Computed values

Formula	Symmetry	Method	Remark	Magnetization M [μ_B/atom]
BiAg<sub>7</sub>O<sub>8</sub>	No. 225	r2SCAN	-	0.0
Li3NbO4	Pmmn	HSE06	-	0.0
Pb<sub>3</sub>GeO<sub>5</sub>	No. 4	r2SCAN	-	0.0
Mn3GeS4	Pm-3m	r2SCAN	-	0.0
KNd2CuS4	Cmcm, orthorhombic	r2SCAN	4f moments left out	0.0
LiYP2S6	P-31c	r2SCAN+D4	-	0.0
InSb2O6	P-31m	PBEsol	-	0.0
sodium hexafluorocobaltate(III) (Na3CoF6)	P21/c	r2SCAN+U	the magnetic order is undecided	0.0
SnSr<sub>3</sub>Te<sub>4</sub>	No. 8	r2SCAN+rVV10	-	0.0
NiAs-type TiTe	-	PBE	-	0.0
Mg<sub>2</sub>H<sub>2</sub>Se	No. 164	HSE06	-	0.0
CaSrNF	No. 216	r2SCAN	-	0.0
farringtonite (Mg<sub>3</sub>P<sub>2</sub>O<sub>8</sub>)	-	r2SCAN	-	0.0
MoTa<sub>2</sub>B<sub>2</sub>	No. 127	r2SCAN	-	0.0
Ca3MgPd2Cd4	P4/mbm	r2SCAN	-	0.0
PtBaNaH<sub>5</sub>	No. 44	PBEsol	-	0.0
Na4Al3Si3O12I	P-43n	r2SCAN	-	0.0
MnMgSeS	No. 25	r2SCAN	-	0.0
NaScTi2O6	Pmn21	HSE06	-	0.0
CuBaSb	No. 194	r2SCAN	-	0.0
ScPd2Ge2	I4/mmm	r2SCAN	-	0.0
MgSO<sub>4</sub>	No. 63	r2SCAN+rVV10	-	0.0
2H-WS2	P63/mmc	rev-vdW-DF2	-	0.0
LiAlI4	I-4	LDA	-	0.0